| crystal | space group | functional | elastic constant C44 [GPa] |
|---|---|---|---|
| CoPdNi | P3m1 | EAM (force field) | 49.04 |